r²SCAN+SOC predicts that the (001) surface of SnHgS2 (P-1) (9.2 Å film) has an ionisation energy of 6.26 eV. MACE-MPA-0 (machine-learned potential) gives the (11-20) surface of CoCu3 (P-6m2) (6.2 Å film) an E<sub>surf</sub> of 1.67 J m⁻².